Calculated properties

Crystal, Space group, Case, Theory, Remark, Result
BiSbTe3, "P2/m, monoclinic", "B incorporated on the Te sublattice (B(Te)), ordered alloy, site 2n, 1 × Sb + 2 × Bi at ⟨d⟩ = 3.04 Å", HSE, "an unsure finite-size correction; spin-orbit coupling matters here, and is left out; a charge may not be stable; this method missed its lab check", ε(−1/−3) − E_v 0.55 eV; E_c − ε(−1/−3) 0.09 eV
monoclinic ZrO2, -, "Sc incorporated on the Zr sublattice (Sc(Zr)), total magnetic moment 1 μB for q = 0 and 0 μB for q = -1", r²SCAN, the same atoms are lower as another defect; depends on the cell's size; the host itself traps this carrier about as well; this method missed its lab check, ε(0/−1) − E_v 0.08 eV; E_c − ε(0/−1) 4.07 eV
Zn4SeS3, P-43m, "Bi on Zn's site, an ordered alloy", DD-RSH-CAM, "spin-orbit coupling matters here, and is left out", ε(+2/+1) − E_v 0.38 eV; E_c − ε(+2/+1) 3.33 eV; ε(+1/0) − E_v 2.62 eV; E_c − ε(+1/0) 1.08 eV; ε(0/−1) − E_v 3.22 eV; E_c − ε(0/−1) 0.49 eV
ordered Ga0.875Al0.125As, "F-43m, cubic", "Sb incorporated on the Ga sublattice (Sb(Ga)), ordered alloy, Wyckoff position 4a, coordinated by 4 As at an average distance of 2.46 Å", G0W0 from r2SCAN + r2SCAN relaxation energies, "spin-orbit coupling matters here, and is left out; not converged with the cell's size; not checked against measurements", ε(+2/+1) − E_v 0.83 eV; ε(+1/0) − E_v 1.21 eV
hexagonal La2O3, P-3m1, "Cr on La's site, net spin 3 μB at charge 0 and 4 μB at charge -1", r²SCAN, this method missed its lab check, ε(0/−1) − E_v 2.52 eV; E_c − ε(0/−1) 1.71 eV
beta-Ga2O3, -, "complex formed by N incorporated on the O sublattice and a vacancy on the O sublattice (N(O)–V(O)), first O site 3-coordinate by Ga, mean 1.91 Å, second O site 4-coordinate by Ga, mean 2.01 Å, spin-only moments 0 μB (charge +1) and 1 μB (charge 0), charge +1 in a higher-lying local minimum", r²SCAN, one charge is never the lowest (negative U); this method missed its lab check, ε(+1/0) − E_v 2.51 eV; E_c − ε(+1/0) 0.51 eV
2H-MoTe2, "P6_3/mmc, hexagonal", Ga incorporated on the Mo sublattice (Ga(Mo)), r2SCAN+rVV10 with HSE06 band edges, not converged with the cell's size; a charge may not be stable; this method missed its lab check, ε(+1/0) − E_v 0.41 eV; E_c − ε(+1/0) 0.78 eV
4H-SiC, P63mc, "C on Si's site next to interstitial C, in its lowest form at each charge", HSE, the spin is unsure; not checked against measurements, ε(+1/0) − E_v 1.62 eV; pressure coefficient of the (+1/0) transition level relative to the valence band maximum 4 meV/GPa; pressure derivative of the (+1/0) level depth below the conduction-band minimum -2 meV/GPa